Simulation summary

Task: estimate the TPSS result for CdMnTe₂ in Pmmm, No. 47.
Answer: max. atomic spin moment m_s 4.206 Bohr magnetons

Q: What does GGA-PBE give for La₂NiGe₃ in P6/mmm, No. 191?
A: The max. atomic spin moment m_s is 0.000 Bohr magnetons.

Task: estimate the HSE result for TiNbO₄ in P4̄m2, No. 115 (at 3 GPa).
Answer: max. atomic spin moment m_s 0.581 Bohr magnetons

Q: What does GGA-PBEsol give for EuAgAs in P63/mmc?
A: The max. atomic spin moment m_s is 6.582 Bohr magnetons.

Task: estimate the PBE+U result for Cs3Mn2O4 in Fddd.
Answer: max. atomic spin moment m_s 4.370 Bohr magnetons

Q: What does GGA-PBE give for Mn₂₁Ge₂C₆ in Fm3̄m, No. 225?
A: The max. atomic spin moment m_s is 1.560 Bohr magnetons.

Q: What does LAK give for TiCrI₆ in R3, No. 146?
A: The max. atomic spin moment m_s is 3.296 Bohr magnetons.

Q: What does r²SCAN give for LaBMnO₅ in P3₁, No. 144?
A: The max. atomic spin moment m_s is 2.770 Bohr magnetons.